DFT results

Formula & Theory & Formation energy by the RPA [eV per atom] & Cohesive energy by the RPA [eV per atom] & lab value \\
\hline
anti-CdI2-type ditantalum carbide & the RPA on formation and cohesion (on r2SCAN's orbitals) & -0.70 & 8.45 & formation enthalpy = -47.2 kcal/mol, or -0.682 eV/atom (298 K); Ta2C (hexagonal): cohesive energy = 8.58 eV per atom (atomization energy from thermochemical data at 298 K) \\